formula  space group  case  functional  Ag nearest-neighbour distance at the dislocation core [Å]  net charge of Ag at the dislocation core from Löwdin population analysis [e]  lowest-energy site to core center distance [Å]  excess Voronoi volume of its most stable site in the clean dislocation core [%]
cubic Pd  Fm-3m  Ag_Pd at the 1/2⟨110⟩ edge dislocation, slip vector 1/2⟨110⟩ on (111), line sense along ⟨112⟩, one defect per 9.5 Å of dislocation length  PBEsol  2.68  0.41  5.1  6.5